First-principles data

With r2SCAN, we obtain for TaFeNi2 (space group #123) a mean Bader charge on tantalum atoms of 1.20 e, a mean Bader charge on iron atoms of -0.13 e and a mean Bader charge on nickel atoms of -0.53 e. With r2SCAN+U, we obtain for MgNiW2O8 (space group P1) (remark: Some of its fitted couplings may be false, so none of these values can be relied on) an average spin moment per Ni atom including induced moments of 2 μB. Calculations on C4H5DyN2O7S (space group #14) with r2SCAN+rVV10 yield a distance between the nearest oxygen and sulfur atoms of 1.46 angstrom and a distance between the nearest dysprosium and oxygen atoms of 2.28 angstrom. Calculations on ordered Sc3Hf1.5Zr0.5 (space group #11) with r2SCAN yield an average volume of scandium atoms by Bader partitioning of 15.7 Å^3, an average volume of hafnium atoms by Bader partitioning of 35.2 Å^3 and an average volume of zirconium atoms by Bader partitioning of 36.2 Å^3. With r2SCAN, we obtain for KThP3O10 (space group P212121) a hole effective mass along the b axis of 3.6 m0 and an effective hole mass along the crystallographic c axis of 43 m0. With r2SCAN+rVV10, we obtain for C8H10Cl2O4Pb2 (space group #14) a K_0 of 26 GPa. With r2SCAN+U, we obtain for Ba3FeSbO7 (space group #107) an in-plane (ab) hole effective mass of 0.65 m0. With r2SCAN, we obtain for Ca3OsN3 (space group #63) a formation energy from the elements of -0.88 eV per atom. With r2SCAN, we obtain for Ti4C2BiS (space group #187) a number of electrons in occupied 6p states per Bi atom of 3.5, a bismuth 6p band centre (filled states only, Fermi level at zero) of -4.07 eV, a number of electrons in occupied 3p states per S atom of 4.7 and a sulfur 3p band centre (filled states only, Fermi level at zero) of -5.07 eV. With r2SCAN+U, we obtain for CaW2O2(PO4)2 (space group #70) a distance between the nearest phosphorus and oxygen atoms of 1.53 angstrom, a distance between the nearest tungsten and oxygen atoms of 1.89 angstrom and a distance between the nearest calcium and oxygen atoms of 2.47 angstrom. Calculations on NbVP (space group P-62m) with r2SCAN yield a modulus of rigidity of 121 GPa, an elastic modulus of 309 GPa, a Poisson coefficient of 0.27, a ρ of 6.97 g/cc, an incompressibility K of 227 GPa and a universal elastic anisotropy index of 0.14. With r2SCAN+U, we obtain for NaUO2F2 (space group #14) a net magnetic moment μ of 0.00 μB/atom. Calculations on NH4SbCl6 (space group C2/c) with r2SCAN+rVV10 yield a ρ of 2.69 g/cc. With r2SCAN, we obtain for HfTiSnC (space group #186) a bulk resistivity times mean free path along the axis where the product is largest of 28.0 ×10⁻¹⁶ Ω m². With r2SCAN, we obtain for ErRhIn (space group #189) an unscreened Drude plasma energy of 3.43 eV, a smallest eigenvalue of the unscreened plasma frequency tensor of 2.94 eV, a lowest plasmon energy ħω_pl of 13.63 eV, a −ε_1/ε_2 at 633 nm of 0.07, a solar absorptance of an opaque sample of 40 % and a luminous transmittance of a 10 nm thick film of 31 %. With r2SCAN, we obtain for Sr2BiScO6 (space group #225) a highest pure quadrupole resonance frequency of oxygen of 1.38 MHz. Calculations on La3Re2O10 (space group #12) with HSE06 yield a max abs(m) in Re atomic spheres of 0.17 μB. With r2SCAN, we obtain for Hf2Mn (space group #227) an electronic density of states N(E_F) with SO coupling of 0.70 per eV per atom and a cohesive energy with SOC of 5.16 eV per atom. Calculations on the 119Sn Mössbauer spectrum of Au3In2Sn (space group #71) with r2SCAN yield a Sn isomer shift relative to CaSnO3 or SnO2 of 2.38 mm/s, a Sn Mössbauer ΔE_Q of 0.25 mm/s, a tin electric field gradient (V_zz) of -2.67 ×10²¹ V/m² and a quadrupole asymmetry parameter for tin of 0.91. Calculations on Au8ZnIn2 (space group #71) with r2SCAN yield a partial DOS of Au 5d states at E_F per eV and Au atom of 0.078, a partial DOS of Zn 3d states at E_F per eV and Zn atom of 0.006, a partial DOS of In 5s states at E_F per eV and In atom of 0.14 and a partial DOS of In 5p states at E_F per eV and In atom of 0.41. Calculations on NaTl3VCl6 (space group #166) with r2SCAN+U+rVV10 yield an electron density-of-states effective mass of 1.0 m0, an effective DOS N_c (T = 300 K) of 2.6e+19 cm⁻³, a separation between the lowest conduction band and the next one of the same spin of 0.00 eV, a valence-band density-of-states effective mass of 21 m0, an effective density of states at the valence band edge at room temperature of 2.4e+21 cm⁻³ and a VB1–VB2 splitting in the spin channel of the VBM of 0.00 eV. With r2SCAN+rVV10, we obtain for K2ReI2Br4 (space group C2/m) a bromine electric field gradient (V_zz) of 31.4 ×10²¹ V/m², a quadrupole asymmetry parameter for bromine of 0.02, a Br quadrupolar coupling constant C_Q (absolute value) of 235 MHz and a highest pure quadrupole resonance frequency of bromine of 117 MHz. Calculations on UTeCl9 (space group #2) with r2SCAN+rVV10 yield an energy above the ground-state hull of 0.0 meV per atom, a cohesive energy (E_coh) of 3.31 eV per atom, a ρ of 3.55 g/cc and a formation energy with SOC of -1.465 eV per atom. With HSE06, we obtain for BeSiP2 (space group #122) a calculated minimum direct energy gap of 1.87 eV and a calculated band gap in the presence of spin-orbit coupling of 1.86 eV.